Simulation summary

Task: estimate the PBE0-D3(BJ) result for gaseous Sn(guan)2 (guan: N,N'-diisopropyl-2-dimethylamidoguanidinato).
Answer: dipole moment μ 2.06 D, energy of the highest occupied molecular orbital -5.27 eV, computed HOMO-LUMO energy gap 4.99 eV, ZPE correction to the electronic energy 1523.2 kJ mol⁻¹, standard entropy S° at 298 K 819 J/(mol K) and wavenumber of the strongest IR-active mode in the harmonic approximation 1543 cm^-1

Q: What does PBE0-D3(BJ) give for gaseous [GaCl2(OiPr)]2?
A: The dipole moment μ is 0.01 D, the energy of the highest occupied molecular orbital is -8.95 eV, the computed HOMO-LUMO energy gap is 7.81 eV, the ZPE correction to the electronic energy is 536.3 kJ mol⁻¹, the standard entropy S° at 298 K is 619 J/(mol K) and the wavenumber of the strongest IR-active mode in the harmonic approximation is 975 cm^-1.

Task: estimate the ωB97M-V without VV10//ωB97X-D3(BJ) result for gaseous RuO3 (name: ruthenium trioxide).
Answer: molecular dipole moment 0.00 D and static isotropic electronic polarizability α$_{iso}$ 6.50 Å3

Q: What does PBE0-D3(BJ) give for gaseous [VH4]2 (remark: a species has a lower, rearranged form)?
A: The dipole moment μ is 2.49 D, the energy of the highest occupied molecular orbital is -7.31 eV, the computed HOMO-LUMO energy gap is 4.19 eV, the ZPE correction to the electronic energy is 143.7 kJ mol⁻¹, the standard entropy S° at 298 K is 328 J/(mol K) and the wavenumber of the strongest IR-active mode in the harmonic approximation is 1679 cm^-1.